Calculated properties

With PBEsol+D3, we obtain for the (111) surface of face-centered cubic Cu (d$_{slab}$ = 10.5 Å) a work function of 4.6 eV. In the lab, it shows a work function of 4.94 eV (fcc, single crystal, (111) face, photoemission).
With DFT (LDA), we obtain for the (10-10) surface of PtAu in R-3m, No. 166 (d$_{slab}$ = 6.5 Å) a work function of 5.9 eV.
Calculations on a (11-20)-oriented slab of PtCu (approximately 10 Å thick, {110} in cubic notation, with cobalt replacing the outermost copper) with RPBE yield a work function of 4.5 eV.
Calculations on the (110) surface of TiNiSi in F-43m, No. 216 (d$_{slab}$ = 5.9 Å) with DFT-PBE yield a work function of 4.2 eV.